Computed values

crystal	symmetry	system	theory	ΔE_PBE relative to the trial's reported lower-energy structure [meV per atom]
MnO2	P2/m	compare: structure	PBE against the same structure	26
AuLuGe	F-43m	compare: structure	PBE against the same structure	51
Pt2Sc3	R-3	compare: structure	PBE against the same structure	24
cotunnite HfO2	Pnma	compare: structure	PBE against the same structure	137
rutile NbO2	P4_2/mnm	compare: structure	PBE against the same structure	33
ZnK2F4	Fd-3m	compare: structure	PBE against the same structure	65